## (10-10) face of α-quartz SiO2 carrying 7.6 vicinal silanol groups per nm², etch step (*O)2Si(OH)2 + H2O(g) → (*O)Si(OH)3 + *OH (H2O breaking the Si-O back bond, with a neighbouring group of the surface as the proton's relay; once the site has reacted with 1 H2O), 1.31 nm² surface cell
RPBE//r2SCAN+rVV10 results
remark: not checked against measurements
binding energy of the reactant to the surface (negative if bound): -0.32 eV
relative energy of the product (separated reactants = 0): 0.32 eV
product energy relative to the separated reactants at the best site found: 0.07 eV